Calculated properties

Rb2SnH5F (I4mm), +2.25% uniaxial strain along [100]; TASK; median energy of the optical transitions: 9.916 eV
Sr3PSb (Pmmn, no. 59); HSE06+BSE; median energy of the optical transitions: 3.240 eV
BaGeAs2O8 (C2/m, no. 12), (001) in-plane biaxial strain of -1.6%; DFT (r2SCAN); median energy of the optical transitions: 10.91 eV; energy relative to the unstrained cell: 5.022 meV/atom; mean in-plane stress, positive in tension: -3.283 GPa
NaGaTe2 (P-4m2, no. 115); HSE06+BSE; median energy of the optical transitions: 4.171 eV
InSnO3 (P-31m, no. 162), -2.4% equibiaxial strain in (0001), other strain components zero; DFT-PBEsol; median energy of the optical transitions: 6.160 eV; energy relative to the unstrained cell: 15.28 meV/atom; mean in-plane stress, positive in tension: -6.037 GPa
CsKCa2Bi2 (P4mm, no. 99); HSE06+BSE; median energy of the optical transitions: 2.830 eV
AlBiO3 (C2/m, no. 12), +2% equibiaxial strain in (001), other strain components zero; HSE06+BSE; median energy of the optical transitions: 6.411 eV
Mg5S4Te (I-4, no. 82); TASK; median energy of the optical transitions: 8.676 eV
Sr2BiSbO6 (R-3, no. 148), constrained to the Ca2BiSbO6 lattice; MS2; median energy of the optical transitions: 7.426 eV
Li2AgF3 (P-3m1, no. 164), pressure: 4.5 GPa; DFT (r2SCAN); median energy of the optical transitions: 10.01 eV
PbCu2SiTe4 (I222, no. 23); DFT (r2SCAN); median energy of the optical transitions: 2.826 eV
SiH4 (C2/c, no. 15), pressure: 4 GPa; rev-vdW-DF2; median energy of the optical transitions: 8.000 eV
β-MoSi2 (P6_422, no. 181); DFT (r2SCAN); median energy of the optical transitions: 3.285 eV
Mg2AsN3 (Cmc2_1, no. 36), [100], [001] shear strain component = +3.38%; LAK; median energy of the optical transitions: 9.076 eV
Ca3Mg2Li2P4 (P-3m1, no. 164); G0W0+BSE; median energy of the optical transitions: 4.779 eV
SiSe2 (Ibam, no. 72), pressure: 4 GPa; TASK; median energy of the optical transitions: 7.457 eV
SiCl4 (I-43m), on the lattice of SiBr4; rev-vdW-DF2; median energy of the optical transitions: 10.10 eV
Li2TlAsS4 (I-42m, no. 121), (100) in-plane biaxial strain of +1.5%; DFT (LDA); median energy of the optical transitions: 4.567 eV; energy relative to the unstrained cell: 1.235 meV/atom; mean in-plane stress, positive in tension: 0.702 GPa
YLuTa2N4O2 (Fmm2, no. 42); r²SCAN+rVV10; median energy of the optical transitions: 5.044 eV
Hf2SnS4Se2 (P3m1, no. 156), (0001) in-plane biaxial strain of +0.75%; r²SCAN+D3(BJ); median energy of the optical transitions: 5.090 eV; energy relative to the unstrained cell: 1.257 meV/atom; mean in-plane stress, positive in tension: 1.209 GPa
Ag3CuS2 (I4_1/a, no. 88), +1.6% equibiaxial strain in (001), other strain components zero; DFT-PBEsol; median energy of the optical transitions: 3.352 eV; energy relative to the unstrained cell: 2.098 meV/atom; mean in-plane stress, positive in tension: 1.290 GPa
Rb2TlCl5 (I4mm), on the lattice of Cs2TlCl5; DFT-PBEsol; median energy of the optical transitions: 8.065 eV
NaCl-type SnTe; DFT (r2SCAN); median energy of the optical transitions: 1.431 eV
KRbCu2C4 (P4/mmm, no. 123); DFT-PBEsol; median energy of the optical transitions: 4.104 eV